Simulation summary

formula, case, theory, remark, minimum S-Ru distance between adsorbate S and surface Ru [Å], largest S-C bond length change upon adsorption [Å], largest S-H bond length change upon adsorption [Å]
BuSH adsorbed on bare Ru(0001), "coverage 0.99 per nm², intact", r²SCAN+rVV10, "at best metastable, as a reacted form is lower in r2SCAN+rVV10", 2.30, 0.029, 0.018